Calculations on neutral C_{Si} in SnSi2C3 (space group Imm2) (calculated in a cell of 30 atoms) with DFT (PBE) yield a mean outward displacement of first-shell atoms from the defect site of -0.233 angstrom and a maximum change in position of a host atom of 0.244 angstrom.

Calculations on a neutral O vacancy (site 2 of 2) in Mg2GeSiO6 (space group R3) (40-atom cell) with DFT-LDA yield a mean outward displacement of first-shell atoms from the defect site of -0.015 angstrom and a maximum change in position of a host atom of 0.377 angstrom.

With DFT (PBE), we obtain for a neutral Ge vacancy in GeSi3 (space group R-3) (32-atom cell) a mean outward displacement of first-shell atoms from the defect site of -0.402 angstrom and a maximum change in position of a host atom of 1.197 angstrom.

Calculations on neutral v_{P} (site 1 of 2) in ordered InP0.6As0.4 (space group Cm) (calculated in a cell of 30 atoms) with r2SCAN meta-GGA yield a mean outward displacement of first-shell atoms from the defect site of -0.240 angstrom and a maximum change in position of a host atom of 0.420 angstrom.

Calculations on neutral Zr_{Hf} in ordered Hf0.5Zr0.5O2 (space group I41/a) (calculated in a cell of 24 atoms) with DFT (PBEsol) yield a mean outward displacement of first-shell atoms from the defect site of 0.005 angstrom and a maximum change in position of a host atom of 0.015 angstrom.

With DFT (PBEsol), we obtain for neutral Mg_{Zn} (next to 1 S and 3 Se) in ordered Mg0.5Zn0.5S0.75Se0.25 (space group P3m1) (calculated in a cell of 32 atoms) a mean outward displacement of first-shell atoms from the defect site of 0.078 angstrom and a maximum change in position of a host atom of 0.109 angstrom.

With DFT (PBEsol), we obtain for neutral v_{Ca} in post-perovskite IrCaO3 (calculated in a cell of 30 atoms) a mean outward displacement of first-shell atoms from the defect site of 0.076 angstrom and a maximum change in position of a host atom of 0.154 angstrom.

With DFT (PBEsol), we obtain for neutral N_{C} in Ti2CN (space group R-3m) (calculated in a cell of 28 atoms) a mean outward displacement of first-shell atoms from the defect site of 0.006 angstrom and a maximum change in position of a host atom of 0.009 angstrom.

With DFT (PBE), we obtain for neutral v_{Y} in half-Heusler PdYSb (calculated in a cell of 24 atoms) a mean outward displacement of first-shell atoms from the defect site of -0.006 angstrom and a maximum change in position of a host atom of 0.045 angstrom.

With DFT (PBEsol), we obtain for neutral v_{Mo} in MoNbN2 (space group P-6m2) (calculated in a cell of 36 atoms) a mean outward displacement of first-shell atoms from the defect site of 0.070 angstrom and a maximum change in position of a host atom of 0.120 angstrom.

Calculations on neutral v_{Se} (site 1 of 3) in ordered WS0.5Se1.5 (space group P3m1) (calculated in a cell of 24 atoms) with PBE+D3(BJ) yield a mean outward displacement of first-shell atoms from the defect site of -0.079 angstrom and a maximum change in position of a host atom of 0.099 angstrom.

With DFT (PBEsol), we obtain for neutral v_{Zn} in Zn3CdMg2O6 (space group R3) (calculated in a cell of 24 atoms) a mean outward displacement of first-shell atoms from the defect site of 0.474 angstrom and a maximum change in position of a host atom of 0.774 angstrom.

With DFT (PBEsol), we obtain for neutral v_{Mg} in LaMg2Te3F (space group P-6m2) (28-atom supercell, +1.6% in-plane biaxial strain, (0001)-oriented in the ordered crystal's frame) a mean outward displacement of first-shell atoms from the defect site of -0.019 angstrom and a maximum change in position of a host atom of 0.199 angstrom.

Calculations on a neutral Al vacancy (4-fold site) in CaInAl2As (space group P3m1) (30-atom cell) with DFT (PBE) yield a mean outward displacement of first-shell atoms from the defect site of -0.361 angstrom and a maximum change in position of a host atom of 0.579 angstrom.

Calculations on neutral v_{Si} in alpha-quartz SiO2 (calculated in a cell of 27 atoms) with DFT (PBEsol) yield a mean outward displacement of first-shell atoms from the defect site of -0.151 angstrom and a maximum change in position of a host atom of 0.535 angstrom.

Calculations on neutral v_{Ga} in ordered Ga0.5Al0.5N (space group P3m1) (calculated in a cell of 36 atoms) with DFT (PBE) yield a mean outward displacement of first-shell atoms from the defect site of 0.165 angstrom and a maximum change in position of a host atom of 0.185 angstrom.